| Compound | Space group | Functional | Unit cell dimension a [angstrom] | Length of lattice vector c [angstrom] |
|---|---|---|---|---|
| Pt16GaCu15 | R-3m | r2SCAN | 10.94 | 12.69 |